Calculated properties

## Bi3As5Te6 (space group Pm), +2% biaxial strain in the (001) plane
N12 results
average volume per atom: 29.7 Å³/atom